Calculated properties

An ordered monolayer of the phosphonic acid C11H25O4P (R-PO(OH)2 → RPO3H* + H*, R = 11-hydroxyundecyl, H* on a surface anion) on bare wurtzite ZnO(10-10) was studied in rev-vdW-DF2 (remark: not checked against measurements; a small difference, which magnifies errors; at one density or more, a proton has passed between the heads, so the equation gives their average form), where its incremental reaction energy per added molecule (2.98 → 3.98 nm⁻², negative if exothermic) equals -3.1 eV.
An ordered monolayer of the phosphonic acid C11H26NO3P (R-PO(OH)2 → RPO3H* + ½ H2, R = 11-aminoundecyl) on bare Rh(111) was studied in BEEF-vdW on rev-vdW-DF2 geometries (remark: not checked against measurements; a small difference, which magnifies errors), where its incremental reaction energy per added molecule (3.22 → 4.02 nm⁻², negative if exothermic) equals -0.6 eV and its incremental reaction energy per added molecule (4.02 → 4.60 nm⁻², negative if exothermic) equals -3.0 eV.
Within optB88-vdW on rev-vdW-DF2 geometries, an ordered monolayer of the phosphonic acid C12H27O3P (R-PO(OH)2 → RPO3H* + H*, R = dodecyl, H* on a surface anion) on pristine (100) face of MgO (remark: not checked against measurements; a small difference, which magnifies errors) is found to have an incremental reaction energy per added molecule (3.25 → 3.79 nm⁻², negative if exothermic) of -4.0 eV.
An ordered monolayer of the thiol C11H25NS (R-SH → RS* + ½ H2, R = 11-aminoundecyl) on clean Cu(100) was studied in BEEF-vdW on rev-vdW-DF2 geometries (remark: not checked against measurements; without the metal adatoms that real thiolates bind; a small difference, which magnifies errors), where its incremental reaction energy per added molecule (3.94 → 4.51 nm⁻², negative if exothermic) equals -2.5 eV and its incremental reaction energy per added molecule (4.51 → 5.26 nm⁻², negative if exothermic) equals -0.6 eV.
An ordered monolayer of the thiol C18H38S (R-SH → RS* + ½ H2, R = octadecyl) on clean W(110) was studied in rev-vdW-DF2 (remark: not checked against measurements; a small difference, which magnifies errors), where its incremental reaction energy per added molecule (3.54 → 4.04 nm⁻², negative if exothermic) equals -3.7 eV and its incremental reaction energy per added molecule (4.04 → 4.72 nm⁻², negative if exothermic) equals -4.0 eV.
An ordered monolayer of the alcohol C8H18O (R-OH → RO* + H*, R = octyl, H* on a surface anion) on TiO2(101) (anatase, clean surface) was studied in rev-vdW-DF2 (remark: not checked against measurements; a small difference, which magnifies errors; at one density or more, protons moved, so the layer isn't quite the equation's product), where its incremental reaction energy per added molecule (2.58 → 3.45 nm⁻², negative if exothermic) equals -1.5 eV.
Within BEEF-vdW on rev-vdW-DF2 geometries, an ordered monolayer of the carboxylic acid C11H5F17O2 (R-COOH → RCOO* + ½ H2, R = 1H,1H,2H,2H-perfluorodecyl) on bare Ni(111) (remark: not checked against measurements; a small difference, which magnifies errors) is found to have an incremental reaction energy per added molecule (2.40 → 2.75 nm⁻², negative if exothermic) of -1.5 eV and an incremental reaction energy per added molecule (2.75 → 3.21 nm⁻², negative if exothermic) of -2.0 eV.
Within rev-vdW-DF2, an ordered monolayer of the aminosilane C16H21NSi (O-H* + R-SiMe2(NMe2) → O-SiMe2R* + HNMe2, R = biphenyl-4-yl) on 4H-SiC(0001) surface with 1 ML OH (one per outermost Si atom) (remark: not checked against measurements; on the hexagonally stacked one of this polytype's two terraces; a small difference, which magnifies errors; at one density or more, the reference surface relaxed to a lower form) is found to have an incremental reaction energy per added molecule (2.04 → 2.44 nm⁻², negative if exothermic) of 1.2 eV.
An ordered monolayer of the carboxylic acid C7H6O2 (R-COOH → RCOO* + ½ H2, R = phenyl) on bare TiC(100) was studied in BEEF-vdW on rev-vdW-DF2 geometries (remark: not checked against measurements; a small difference, which magnifies errors), where its incremental reaction energy per added molecule (3.06 → 3.57 nm⁻², negative if exothermic) equals -1.9 eV and its incremental reaction energy per added molecule (3.57 → 4.29 nm⁻², negative if exothermic) equals -1.1 eV.
Within BEEF-vdW on rev-vdW-DF2 geometries, an ordered monolayer of the amine C10H6F17N (R-NH2 → RNH2*, R = 1H,1H,2H,2H-perfluorodecyl) on bare monoclinic ZrO2(-111) (remark: not checked against measurements; a small difference, which magnifies errors) is found to have an incremental reaction energy per added molecule (2.25 → 3.38 nm⁻², negative if exothermic) of -1.2 eV.
Within BEEF-vdW on rev-vdW-DF2 geometries, an ordered monolayer of the sulfonic acid C8H18O3S (R-SO3H → RSO3* + H*, R = octyl, H* on a surface anion) on bare tetragonal SrTiO3(001), TiO2-ended (remark: not checked against measurements; a small difference, which magnifies errors) is found to have an incremental reaction energy per added molecule (2.20 → 3.30 nm⁻², negative if exothermic) of -3.0 eV and an incremental reaction energy per added molecule (3.30 → 4.95 nm⁻², negative if exothermic) of -0.5 eV.
An ordered monolayer of the sulfonic acid C8H18O3S (R-SO3H → RSO3* + H*, R = octyl, H* on a surface anion) on bare rutile SnO2(110) was studied in BEEF-vdW on rev-vdW-DF2 geometries (remark: not checked against measurements; sensitive to the slab's thickness; a small difference, which magnifies errors), where its incremental reaction energy per added molecule (2.33 → 3.11 nm⁻², negative if exothermic) equals -1.5 eV.
Within optB88-vdW on rev-vdW-DF2 geometries, an ordered monolayer of the thiol C10H5F17S (R-SH → RS* + ½ H2, R = 1H,1H,2H,2H-perfluorodecyl) on clean Nb(110) (remark: not checked against measurements; a small difference, which magnifies errors) is found to have an incremental reaction energy per added molecule (2.61 → 3.26 nm⁻², negative if exothermic) of -3.9 eV and an incremental reaction energy per added molecule (3.26 → 3.72 nm⁻², negative if exothermic) of -3.7 eV.